DFT results

Ta5Ru6Ni [Immm], (001) surface, 19.1 Å film
functional: GGA-PBEsol
WF: 4.8 eV